DFT results

Cl substituting for Si at the Σ5 (310)[001] symmetric tilt grain boundary in fluorite CoSi2, 1.12 solute atoms per nm² by PBEsol (remark: not checked against measurements; a lower structure may exist) → E_seg (best site, relative to the matching site in bulk CoSi2, negative if bound) -2.03 eV